Simulation summary

crystal, space group, system, functional, remark, result
monoclinic HfCdCu2O4, C2/m, "+3% equibiaxial strain in (001), other strain components zero", MACE-MPA-0 (machine-learned potential), -, "energy relative to the unstrained cell 23.98 meV/atom; mean in-plane stress, positive in tension 8.129 GPa"
γ-dicalcium silicate, -, -1.2% isotropic strain within the (010) plane, rigid-ion Morse (force field), -, "energy relative to the unstrained cell 1.949 meV/atom; mean in-plane stress, positive in tension -1.896 GPa"
tungsten disulfide, -, "sheet, +2% in-plane uniaxial strain perpendicular to the shortest lattice vector, other dimensions fixed", GFN1-xTB (tight binding), -, "energy relative to the unstrained cell 4.132 meV/atom; uniaxial stress, positive in tension 2.171 N/m"
zinc-blende ZnS, F-43m, +1.5% shear strain between [110] and [001], Stillinger-Weber (force field), -, energy relative to the unstrained cell 0.329 meV/atom; shear stress 0.360 GPa
trigonal NbSiC2, P3m1, -2.4% isotropic strain within the (0001) plane, PET-OMat-S (machine-learned potential), -, "energy relative to the unstrained cell 15.92 meV/atom; mean in-plane stress, positive in tension -8.691 GPa"
orthorhombic ordered Ba0.5Sr0.5Hf0.5Ti0.5O3, Pmmm, +0.75% strain applied along the [001] axis, MACE-MPA-0 (machine-learned potential), -, "energy relative to the unstrained cell 0.597 meV/atom; uniaxial stress, positive in tension 1.877 GPa"
trigonal B3PSb2, P3m1, +2% isotropic strain within the (0001) plane, SevenNet-0 (machine-learned potential), -, "energy relative to the unstrained cell 9.031 meV/atom; mean in-plane stress, positive in tension 4.339 GPa"
tetragonal ordered Na0.8Li0.2F, I4/mmm, +1% isotropic strain within the (001) plane, PET-MAD-S 1.6 (machine-learned potential), -, "energy relative to the unstrained cell 0.917 meV/atom; mean in-plane stress, positive in tension 1.244 GPa"
MoSSe, -, "sheet, uniaxially strained in-plane by +1%, normal to a shortest lattice vector", PET-OMat-S (machine-learned potential), -, "energy relative to the unstrained cell 0.887 meV/atom; uniaxial stress, positive in tension 0.968 N/m"
InGaSSe, -, "sheet, +2% uniaxial strain along a shortest lattice vector, other dimensions held", PBE, -, "energy relative to the unstrained cell 2.035 meV/atom; uniaxial stress, positive in tension 1.136 N/m"
monoclinic zinc silicon nitride, P21/c, -0.5% isotropic strain within the (001) plane, LDA, -, "energy relative to the unstrained cell 0.588 meV/atom; mean in-plane stress, positive in tension -1.787 GPa"
orthorhombic ordered Au3Sn0.5Ge0.5, Pmm2, "-2.4% equibiaxial strain in (001), other strain components zero", PBEsol, doubtful, energy relative to the unstrained cell 18.72 meV/atom
ordered Ge0.5Sn0.5SSe, -, "sheet, -1.2% uniaxial strain along the shortest lattice vector", PET-OMAD-S (machine-learned potential), -, "energy relative to the unstrained cell 1.045 meV/atom; uniaxial stress, positive in tension -0.751 N/m"
PdNiGe2, P21/m, -1% biaxial strain in the (001) plane, PET-MAD-S 1.6 (machine-learned potential), -, "energy relative to the unstrained cell 1.681 meV/atom; mean in-plane stress, positive in tension -1.843 GPa"
PtNi3SiGe3, Pm, -0.8% biaxial strain in the (001) plane, PET-OMat-S (machine-learned potential), -, "energy relative to the unstrained cell 1.113 meV/atom; mean in-plane stress, positive in tension -1.565 GPa"
hexagonal Sc2MgC2, P-6m2, -1% isotropic strain within the (0001) plane, AM05, -, "energy relative to the unstrained cell 2.551 meV/atom; mean in-plane stress, positive in tension -2.577 GPa"
GeSi7, Pm, -1.2% uniaxial strain along [001], PBEsol, -, "energy relative to the unstrained cell 1.487 meV/atom; uniaxial stress, positive in tension -1.917 GPa"
tetragonal ordered AlP0.5As0.25Sb0.25, P-42m, -2.4% strain applied along the [110] axis, MACE-MPA-0 (machine-learned potential), -, "energy relative to the unstrained cell 4.397 meV/atom; uniaxial stress, positive in tension -2.513 GPa"
tetragonal AlZr2, I4/mcm, +1.6% isotropic strain within the (001) plane, EAM (force field), -, "energy relative to the unstrained cell 2.998 meV/atom; mean in-plane stress, positive in tension 1.361 GPa"
In3GaN3As, Amm2, +4.5% shear strain between [001] and [100], TPSS, -, energy relative to the unstrained cell 5.602 meV/atom; shear stress 2.271 GPa
ordered GeS0.5Se0.5, -, "sheet, strained +0.5% along both in-plane axes", rev-vdW-DF2, -, "energy relative to the unstrained cell 0.326 meV/atom; mean in-plane stress, positive in tension 0.286 N/m"
rhombohedral Al2CdGeO6, R3, shear strain of +0.75% between the [1-100] and [11-20] directions, PET-MAD-S 1.6+D3(BJ) (machine-learned potential), -, energy relative to the unstrained cell 0.204 meV/atom; shear stress 0.908 GPa
Cs4ZnCl6, Im-3m, +1.5% uniaxial strain along [001], PET-OMat-S (machine-learned potential), -, "energy relative to the unstrained cell 0.333 meV/atom; uniaxial stress, positive in tension 0.167 GPa"
monoclinic Ni3PtTi4Si4, Pm, "+2.4% equibiaxial strain in (001), other strain components zero", r2SCAN, -, "energy relative to the unstrained cell 19.48 meV/atom; mean in-plane stress, positive in tension 9.169 GPa"
ordered MoSe0.5Te1.5, -, "sheet, +0.5% uniaxial strain along the shortest lattice vector", Stillinger-Weber (force field), -, "energy relative to the unstrained cell 0.230 meV/atom; uniaxial stress, positive in tension 0.416 N/m"
ZrTiN2, P4/mmm, "-2.4% biaxial strain in the (001) plane, other dimensions held", PET-OMAD-S (machine-learned potential), -, "energy relative to the unstrained cell 28.15 meV/atom; mean in-plane stress, positive in tension -18.76 GPa"
rhombohedral Ni2PtTeO6, R3, -1.6% strain applied along the [11-20] axis, MACE-MPA-0 (machine-learned potential), -, "energy relative to the unstrained cell 1.226 meV/atom; uniaxial stress, positive in tension -2.062 GPa"
zinc-blende silver iodide, -, +3% isotropic strain within the (001) plane, PET-OMAD-S (machine-learned potential), -, "energy relative to the unstrained cell 2.718 meV/atom; mean in-plane stress, positive in tension 0.423 GPa"
trigonal ordered In0.75Ga0.25Sb, P3m1, +4.5% isotropic strain within the (0001) plane, PET-MAD-S 1.6 (machine-learned potential), -, "energy relative to the unstrained cell 37.04 meV/atom; mean in-plane stress, positive in tension 3.670 GPa"
orthorhombic Al3Pd5, Pbam, -3% isotropic strain within the (010) plane, MEAM (force field), -, "energy relative to the unstrained cell 24.25 meV/atom; mean in-plane stress, positive in tension -9.713 GPa"
cubic lanthanum aluminate, -, +1% isotropic strain within the (111) plane, PBE, -, "energy relative to the unstrained cell 2.850 meV/atom; mean in-plane stress, positive in tension 4.225 GPa"
cubic cesium iodide, Fm-3m, -3% isotropic strain within the (001) plane, LAK, -, "energy relative to the unstrained cell 12.92 meV/atom; mean in-plane stress, positive in tension -1.256 GPa"